Computed values

Calculations on As4CdGeIn2 (space group I-42m) with r2SCAN+rVV10 yield a mean on site force constant (Cd) of 88 N/m, a mean on site force constant (In) of 133 N/m, a mean on site force constant (Ge) of 179 N/m and a mean on site force constant (As) of 155 N/m.
Calculations on B4Li2O7 (space group I4_1cd) with r2SCAN yield a mean on site force constant (Li) of 55 N/m, a mean on site force constant (B) of 614 N/m and a mean on site force constant (O) of 440 N/m.
Calculations on Ba4SrF10 (space group I4/m) with r2SCAN yield a mean on site force constant (Ba) of 119 N/m, a mean on site force constant (Sr) of 108 N/m and a mean on site force constant (F) of 59 N/m.
With r2SCAN, we obtain for alpha-F2HK a mean on site force constant (K) of 46 N/m, a mean on site force constant (H) of 101 N/m and a mean on site force constant (F) of 123 N/m.
With r2SCAN, we obtain for O2STm2 (space group P-3m1) a mean on site force constant (Tm) of 233 N/m, a mean on site force constant (O) of 190 N/m and a mean on site force constant (S) of 127 N/m.
With r2SCAN, we obtain for Mg8Rh4B (space group Fd-3m) a mean on site force constant (Mg) of 75 N/m, a mean on site force constant (Rh) of 124 N/m and a mean on site force constant (B) of 178 N/m.
With r2SCAN+U, we obtain for MoO5SiSr (space group C2/c) a mean on site force constant (Sr) of 122 N/m, a mean on site force constant (Mo) of 451 N/m, a mean on site force constant (Si) of 674 N/m and a mean on site force constant (O) of 255 N/m.
With r2SCAN+rVV10, we obtain for Ga2MgTe4 (space group I-4) a mean on site force constant (Mg) of 80 N/m, a mean on site force constant (Ga) of 126 N/m and a mean on site force constant (Te) of 106 N/m.